DFT results

Crystal	Symmetry	Case	Functional	Remark	Computed energy band gap [eV]
CoFe2Mn	Pmm2	-	DFT-PBEsol	-	0.00
AuSbS2	P-1	(001) slab, 11.9 Å thick	DFT-HSE06	-	1.92
Ti6VMoC6N2	Pm	-	DFT-HSE06	-	0.00
CrGeO4	I41md	(110) surface, 8.8 Å film	HSE03	doubtful	0.27
Ag4Zr	-	(110)-oriented slab, slab thickness ca. 14 Å, Miller indices {210} referred to the underlying cubic lattice	MVS	-	0.00
Cu3Ni2Pt	Cm	(010) slab, 3.9 Å thick	DFT-r2SCAN	-	0.00
MgCd3HgTe5	Cm	(010) surface, 6.9 Å film	DFT-HSE06	-	2.23
YCo4Sn2Ge4	I-42m	-	DFT-HSE06	-	0.00